Calculations on Ca4Au3Sn (R-3m) with r2SCAN meta-GGA yield a number of electrons in occupied 5d states per Au atom of 9.8, a centroid of the occupied Au 5d PDOS (E_F = 0) of -4.67 eV, a number of electrons in occupied 5s states per Sn atom of 1.7, a centroid of the occupied Sn 5s PDOS (E_F = 0) of -7.20 eV, a number of electrons in occupied 5p states per Sn atom of 4.1 and a centroid of the occupied Sn 5p PDOS (E_F = 0) of -1.69 eV.

With r2SCAN meta-GGA, we obtain for Rb3K2TeO6 (C2/m) a calculated band gap in the semiconducting spin channel of 3.07 eV.

Calculations on MnAu4Zn (C2/m) with r2SCAN meta-GGA yield a Mn 3d partial density of states at the Fermi level per eV per Mn atom of 0.34, an Au 5d partial density of states at the Fermi level per eV per Au atom of 0.059 and a Zn 3d partial density of states at the Fermi level per eV per Zn atom of 0.007.

With r2SCAN meta-GGA, we obtain for Y2Pt9Zn (P4/mmm) a formation energy of -0.82 eV per atom.